First-principles data

BaZnP2O7 [P-1], Rb substituting for Ba, 1 in 4
functional: BEEF-vdW
total magnetic moment per cell: 0.999 μB
maximum spin magnetic moment on a single atom: 0.075 μB